DFT results

r²SCAN gives Gd4O7Se3Si2 [I41/amd] a valence band effective density of states N_v at room temperature of 1.2e+19 cm⁻³, a valence-band separation E_v1 − E_v2 within the VBM spin channel of 0.22 eV and an absolute energy difference between the majority- and minority-spin VBMs of 0.07 eV.
r²SCAN gives Al2Cu2HfMgPd2 [P-4m2] a mean Bader effective charge Q_B of Mg of 1.61 e, a mean Bader effective charge Q_B of Hf of 1.64 e, a mean Bader effective charge Q_B of Pd of -1.89 e, a mean Bader effective charge Q_B of Cu of -0.86 e and a mean Bader effective charge Q_B of Al of 1.12 e.